Calculated properties

With r²SCAN, we obtain for Sn-site In adjacent to a vacant O site (In_Sn–Va_O) in tetragonal rutile SnO2 (charge +1, atom: Sn with 5 O at 1.95 to 2.04 Å, 2.3 Å from the defect) a ground-state q_Bader(Sn) of 2.46 e and a change in Sn Bader charge relative to the perfect crystal of -0.12 e.